| Crystal | Case | Functional | Result |
|---|---|---|---|
| gaseous ScCl2(OtBu)⁺ | doublet, cation of: (tert-butoxo)dichloroscandium | ωB97X-D3(BJ) | Sc-Cl distance (center to ligand) 2.226 Å; Sc-O distance 2.008 Å; Cl-Sc-Cl angle 121 degrees; smallest Cl-Sc-O angle 106 degrees; largest Cl-Sc-O angle 109 degrees |
| precursor complex in the gas-phase ligand metathesis of ScH<sub>2</sub>Cl with BH<sub>3</sub> giving ScH<sub>3</sub> and BH<sub>2</sub>Cl | spin-zero state | ωB97X-D3(BJ) | Sc-Cl distance (bond that the reaction breaks) 2.28 Å; Sc-Cl Mayer bond order (bond that the reaction breaks) 1.07; B-H distance (bond that the reaction breaks) 1.26 Å; B-H Mayer bond order (bond that the reaction breaks) 0.68; Sc-H distance (bond that the reaction forms) 2.06 Å; Sc-H Mayer bond order (bond that the reaction forms) 0.29 |